Simulation summary

La5NS4(11-20) (R-3m, No. 166), 4.0 Å film by PBEsol -> work function Φ 2.4 eV
CdZn3Se2Te2 (P3m1) by LDA -> theoretical occupied-unoccupied gap 0.000 eV
Y4Sc3 (I4/mmm) by PBEsol -> a-axis length 3.419 angstrom, unit-cell parameter c 33.11 angstrom, density 4.209 g/cm3, mean distance to the closest neighbouring atom 3.312 angstrom, separation of the closest pair of atoms 3.199 angstrom
InGaS2 (Cm, No. 8), nanosheet, 1 layer by mBEEF (remark: doubtful: it includes the strain energy of another functional's geometry) -> enthalpy of formation -0.6 eV atom⁻¹
TiNiGe half-Heusler(110), 11.9 Å film by rVV10 -> conduction band minimum below the vacuum level 4.2 eV
Zr2Ge(10-10) (P-62m, No. 189), 6.4 Å film by HSE06 -> mean density of states in a window of roughly ±0.2 eV centred on E_F 1.076 states/eV per atom
SiSTe (P21/c, No. 14), nanosheet, 1 layer by rev-vdW-DF2 -> theoretical energy band gap 2.0 eV
Ca2Mg3Ag (P63/mmc, No. 194) by r²SCAN+D4 -> mean density of states in a window of roughly ±0.4 eV centred on E_F 0.584 states/eV per atom
Nb3Co (Pm-3n), Rh substituting for Co, 1 in 8 by LDA (remark: doubtful: it includes the strain energy of another functional's geometry) -> ΔE_sub -0.8 eV
KNbO3 (Pm, No. 6), K-site La, 1 in 6 by rVV10 (remark: doubtful: it includes the strain energy of another functional's geometry) -> ΔE_sub -3.1 eV
MoRh5Ga4 (P4/mmm), (110) surface, 8.1 Å film by HSE06 -> work function Φ 4.6 eV
HfSe5 (Cmcm, No. 63), nanosheet, 2 layers by r²SCAN+D3(BJ) (remark: doubtful) -> cleavage energy E_cl 0.3 J/m2